First-principles data

r2SCAN predicts that In_Ga (site 3 of 7) in Ga7P4As2Sb [No. 160] (site fraction 1/21) has an energy of substitution of 0.31 eV. MACE-MPA-0 (machine-learned potential) predicts that Ca2SnTe3 [No. 71] has a K0 of 37 GPa. HSE06+D3(BJ) gives MgCd3Sn2O6 [No. 6] a calculated largest spacing between adjacent energy levels near the Fermi level of 1.485 eV and a calculated ε(lowest unoccupied) − ε(highest occupied) of 1.485 eV. HSE06 gives the CaPtPdGa2(100) surface [No. 129] (6.1 Å thick layer) a workfunction of 3.64 eV. vdW-DF2 predicts that In4AlAsSb4 [No. 44] (remark: doubtful: it includes the strain energy of another functional's geometry) has a formation energy of -0.11 eV/atom. r2SCAN predicts that the FeNi6(100) surface [No. 139] (3.7 Å thick layer) has a surface energy σ of 2.48 J/m^2. r2SCAN+D3(BJ) gives a 2D sheet of Ge2PtS2Te2 [No. 12] (layer count 1) an electron affinity (EA) of 4.89 eV. r2SCAN predicts that Fe16IrAu [No. 12] (remark: doubtful: it includes the strain energy of another functional's geometry) has a mixing enthalpy with respect to I4/mmm Fe8Ir and I4/mmm Fe8Au of 6.757 meV atom⁻¹. optB88-vdW gives Zr2NbPd [No. 123] (remark: doubtful: it includes the strain energy of another functional's geometry) a formation energy of -0.38 eV/atom. rVV10 predicts that a 2D sheet of Mo2VSe5Te [No. 8] (thickness of 2 layers) has a N(E) within ~0.2 eV of EF of 0.272 states/eV per atom, a spin polarization near EF of -16.14 % and a maximum local spin moment of 0.671 Bohr magnetons. r2SCAN gives the Hf2AlSi2(100) surface [No. 71] (3.8 Å thick layer) an average nearest-neighbor distance of 2.560 angstrom, an extent of the slab's atomic coordinates along the surface normal of 2.579 angstrom and a shortest interatomic contact of 2.432 angstrom. HSE06 gives the (100) surface of Mg5LaY2 [I4/mmm] (5.3 Å film) (remark: doubtful: it includes the strain energy of another functional's geometry) a surface energy σ of 0.91 J/m^2. OFR2 gives a (110) slab of W2PtPd3 (film thickness ~9 Å, plane indexed on the ordered lattice) a workfunction of 5.07 eV. r2SCAN gives Au_Ag[0] in Au5Ag2 [No. 2] (28 atoms per supercell) a N(E) within ~0.4 eV of EF of 0.260 states/eV per atom. PET-OMat-S (machine-learned potential) gives Cu_Fe in FeCo4Ga3 [No. 123] (site fraction 1/4) an energy of substitution of 0.64 eV. HSE06 gives PbSe2 [I4/mcm] a calculated largest spacing between adjacent energy levels near the Fermi level of 0.288 eV and a calculated ε(lowest unoccupied) − ε(highest occupied) of 0.288 eV. r2SCAN+D3(BJ) predicts that a 2D sheet of Nb3ReSe8 [No. 8] (layer count 1) has a maximum local spin moment of 0.652 Bohr magnetons. LDA gives a neutral I vacancy (site 2 of 5) in Cs2Hg3I8 [Cm] (26-atom cell, from the pure elements) (remark: doubtful: it includes the strain energy of another functional's geometry) an E_form of 2.21 eV. LDA predicts that S_N in YTaN2 [No. 166] (site fraction 1/14) has a N(E) within ~0.4 eV of EF of 0.341 states/eV per atom. vdW-DF2 gives V_As[0] in La2PAs [No. 123] (32-atom host supercell, chemical potentials taken from the elemental phases) (remark: doubtful: it includes the strain energy of another functional's geometry) an E_form of 3.04 eV. TASK gives Hf_Ti (6-fold site) in Ti2Ni [No. 227] (site fraction 1/16) a N(E) within ~0.4 eV of EF of 1.026 states/eV per atom. MEAM (force field) predicts that Co2Cu5 [No. 71] (remark: without LO-TO splitting) has an ω_max(Γ) of 248 cm^-1. r2SCAN predicts that the Y3Te2Se(110) surface [No. 139] (8.9 Å thick layer) has a workfunction of 2.59 eV. SevenNet-l3i5 (machine-learned potential) predicts that Ta4Hf3VC6 [P1] has a formation energy of -0.71 eV/atom. r2SCAN gives the (110) surface of MnP-type PdSi [Pnma] (5.8 Å film) a workfunction of 4.77 eV. r2SCAN gives Cr2Pd9Zn [No. 123] (remark: not the ground state) a N(E) within ~0.4 eV of EF of 1.078 states/eV per atom, a spin polarization near EF of 35.89 % and a maximum local spin moment of 3.313 Bohr magnetons. HSE06 gives GaAl7P4As4 [P1] a calculated largest spacing between adjacent energy levels near the Fermi level of 2.091 eV and a calculated ε(lowest unoccupied) − ε(highest occupied) of 2.091 eV. r2SCAN gives F_O (site 4 of 8) in TiV2NbO8 [No. 6] (site fraction 1/16) a N(E) within ~0.4 eV of EF of 0.232 states/eV per atom, a spin polarization near EF of 78.51 %, a net spin magnetization integrated over the cell of 6.998 Bohr magnetons and a maximum local spin moment of 1.344 Bohr magnetons. r2SCAN+D3(BJ) predicts that a 2D sheet of BiSbTe3 [No. 11] (layer count 1) has an electron affinity (EA) of 4.24 eV. PET-MAD-S 1.6 (machine-learned potential) gives HfTiGe2Se8 [No. 82] a K0 of 82 GPa. PET-OMat-S (machine-learned potential) gives the EuHgPb(10-10) surface [No. 186] (8.6 Å thick layer) a surface energy σ of 0.63 J/m^2. HSE06 gives a (001) slab of PtNi2 (slab thickness of about 11 Å) (remark: doubtful: the cells may be in different spin or electronic states, so their differences needn't come from the stated change) a N(E) within ~0.2 eV of EF of 0.281 states/eV per atom, a spin polarization near EF of -34.44 % and a maximum local spin moment of 1.208 Bohr magnetons.